DFT results

Crystal & Space group & Case & Theory & Remark & Result \\
\hline
K2ZrWO6 & P4/mmm & -1.6% biaxial strain in the (100) plane & DFT (PBEsol) & - & density of electronic states g(E) within roughly 0.2 eV on either side of the Fermi level 0.102 states/eV per atom; strain energy 9.537 meV atom⁻¹; avg. in-plane stress (+ = tension) -7.063 GPa \\
TiSn3S4Te4 & R3m & -2.4% biaxial strain in the (0001) plane, other dimensions held & DFT (PBEsol) & - & average distance from each atom to its closest neighbor 2.602 angstrom; shortest bond length from Sn to its first coordination sphere 2.568 angstrom; first-shell Sn bond distance (max.) 2.625 angstrom \\
ordered Sn₀.₅Si₀.₅SSe & C2, No. 5 & +4.5% (001) biaxial strain & DFT (PBEsol) & - & average volume per atom 27.9 Å³ per atom \\
ordered TlGaS₀.₂₅Se₁.₇₅ & P3m1, No. 156 & - & PET-OMat-S (machine-learned potential) & doubtful: it includes the strain energy of another functional's geometry & enthalpy of formation -0.32 eV atom⁻¹ \\